{"formula": "Li₂Mg₂IrAuIn₂", "sg": "P4̄m2", "xc": "DFT (r2SCAN)", "DOS(E_F) [per eV per atom]": 0.35}
{"formula": "RuTa₃Se₈", "sg": "Imm2", "xc": "r²SCAN+rVV10", "DOS(E_F) [per eV per atom]": 0.30}
{"formula": "Zr₃Pd₂PtAl₃", "sg": "P6̄2m", "xc": "DFT (r2SCAN)", "DOS(E_F) [per eV per atom]": 0.30}
{"formula": "Mg2IrSn2", "sg": "C2/m", "xc": "DFT (r2SCAN)", "DOS(E_F) [per eV per atom]": 0.36}